Computed values

Ca-Al-Sn compound Ca2AlSn (space group No. 11) | r²SCAN | n(Al 3p) per atom summed over filled states: 2.9 | occupied Al 3p band centre relative to EF: -1.57 eV | n(Sn 5s) per atom summed over filled states: 1.5 | occupied Sn 5s band centre relative to EF: -7.31 eV | n(Sn 5p) per atom summed over filled states: 3.7 | occupied Sn 5p band centre relative to EF: -2.00 eV
KPb2IrO6 (potassium lead iridium oxide) (space group No. 58) | r²SCAN | n(K 3p) per atom summed over filled states: 6.0 | occupied K 3p band centre relative to EF: -12.94 eV | n(Pb 6s) per atom summed over filled states: 1.5 | occupied Pb 6s band centre relative to EF: -6.58 eV | n(Pb 6p) per atom summed over filled states: 0.9 | occupied Pb 6p band centre relative to EF: -3.91 eV
Pt2ZrIn (space group Pmmn) | r²SCAN | n(Pt 5d) per atom summed over filled states: 9.0 | occupied Pt 5d band centre relative to EF: -3.80 eV | n(Zr 4d) per atom summed over filled states: 3.0 | occupied Zr 4d band centre relative to EF: -3.21 eV | n(In 5s) per atom summed over filled states: 1.1 | occupied In 5s band centre relative to EF: -6.81 eV
triiron silicide (Fe3Si) (space group No. 194) | r²SCAN | n(Fe 3d) per atom summed over filled states: 6.8 | occupied Fe 3d band centre relative to EF: -2.76 eV | n(Si 3p) per atom summed over filled states: 3.3 | occupied Si 3p band centre relative to EF: -4.71 eV
ZrVGa2 (space group Pnma) | r²SCAN | n(Zr 4d) per atom summed over filled states: 3.1 | occupied Zr 4d band centre relative to EF: -2.02 eV | n(V 3d) per atom summed over filled states: 3.9 | occupied V 3d band centre relative to EF: -1.35 eV | n(Ga 4s) per atom summed over filled states: 1.0 | occupied Ga 4s band centre relative to EF: -6.98 eV
LaPd2SnSb (lanthanum palladium tin antimonide) (space group No. 129) | r²SCAN | n(La 5d) per atom summed over filled states: 2.0 | occupied La 5d band centre relative to EF: -2.25 eV | n(La 4f) per atom summed over filled states: 0.2 | occupied La 4f band centre relative to EF: -1.67 eV | n(Pd 4d) per atom summed over filled states: 9.3 | occupied Pd 4d band centre relative to EF: -3.37 eV
Pd7AgGe2 (palladium silver germanide) (space group No. 139) | r²SCAN | n(Pd 4d) per atom summed over filled states: 9.3 | occupied Pd 4d band centre relative to EF: -2.87 eV | n(Ag 4d) per atom summed over filled states: 9.8 | occupied Ag 4d band centre relative to EF: -4.16 eV | n(Ge 4s) per atom summed over filled states: 1.4 | occupied Ge 4s band centre relative to EF: -9.53 eV
FrBiO3 (francium bismuth oxide) (space group No. 148) | r²SCAN | n(Bi 6s) per atom summed over filled states: 1.0 | occupied Bi 6s band center relative to the valence band maximum: -8.18 eV | n(Bi 6p) per atom summed over filled states: 1.1 | occupied Bi 6p band center relative to the valence band maximum: -3.09 eV | n(O 2p) per atom summed over filled states: 5.0 | occupied O 2p band center relative to the valence band maximum: -1.26 eV
Mg-Pd-In compound Mg4Pd2In3 (space group No. 12) | r²SCAN | n(Pd 4d) per atom summed over filled states: 9.5 | occupied Pd 4d band centre relative to EF: -3.50 eV | n(In 5s) per atom summed over filled states: 1.4 | occupied In 5s band centre relative to EF: -5.87 eV | n(In 5p) per atom summed over filled states: 2.9 | occupied In 5p band centre relative to EF: -2.83 eV
C8H10CdClN5O2S2 (space group P21) | r2SCAN+rVV10 | n(N 2p) per atom summed over filled states: 3.9 | occupied N 2p band center relative to the valence band maximum: -5.75 eV | n(H 1s) per atom summed over filled states: 0.5 | occupied H 1s band center relative to the valence band maximum: -7.53 eV | n(S 3p) per atom summed over filled states: 3.8 | occupied S 3p band center relative to the valence band maximum: -4.27 eV
TlMn2O4 (space group C2/c) | r2SCAN+U | n(Tl 6s) per atom summed over filled states: 0.9 | occupied Tl 6s band centre relative to EF: -6.59 eV | n(Tl 6p) per atom summed over filled states: 0.8 | occupied Tl 6p band centre relative to EF: -4.81 eV | n(Mn 3d) per atom summed over filled states: 5.0 | occupied Mn 3d band centre relative to EF: -3.80 eV
LaMg2Pd4Al (space group R-3m) | r²SCAN | n(La 5d) per atom summed over filled states: 2.1 | occupied La 5d band centre relative to EF: -1.86 eV | n(La 4f) per atom summed over filled states: 0.2 | occupied La 4f band centre relative to EF: -1.78 eV | n(Pd 4d) per atom summed over filled states: 9.5 | occupied Pd 4d band centre relative to EF: -3.33 eV
La2GeS5 (space group No. 14) | r2SCAN+rVV10 | n(S 3p) per atom summed over filled states: 4.7 | occupied S 3p band center relative to the valence band maximum: -1.89 eV
Ta-V-Ir compound TaVIr2 (space group No. 123) | r²SCAN | n(Ta 5d) per atom summed over filled states: 3.9 | occupied Ta 5d band centre relative to EF: -3.35 eV | n(V 3d) per atom summed over filled states: 3.8 | occupied V 3d band centre relative to EF: -2.04 eV | n(Ir 5d) per atom summed over filled states: 7.9 | occupied Ir 5d band centre relative to EF: -3.50 eV
RbHg5Cl11 (space group C2/m) | r2SCAN+rVV10 | n(Rb 4p) per atom summed over filled states: 6.0 | occupied Rb 4p band center relative to the valence band maximum: -8.63 eV | n(Hg 5d) per atom summed over filled states: 9.9 | occupied Hg 5d band center relative to the valence band maximum: -5.30 eV | n(Cl 3p) per atom summed over filled states: 5.6 | occupied Cl 3p band center relative to the valence band maximum: -1.56 eV
MgFeTeO6 (space group P312) | r2SCAN+U | n(Fe 3d) per atom summed over filled states: 5.6 | occupied Fe 3d band center relative to the valence band maximum: -5.75 eV | n(Te 5s) per atom summed over filled states: 0.7 | occupied Te 5s band center relative to the valence band maximum: -9.63 eV | n(Te 5p) per atom summed over filled states: 1.2 | occupied Te 5p band center relative to the valence band maximum: -5.61 eV